Computed values

We ran HSE on a neutral Te vacancy in Ge2TeS2 (Cc) (30-atom cell, from the pure elements) and found that its defect formation energy is 0.9 eV.
We ran SevenNet-l3i5 (machine-learned potential) on a neutral H interstitial in FeNi6Zn (P4/mmm) (32-atom cell, from the pure elements) and found that its defect formation energy is 0.1 eV.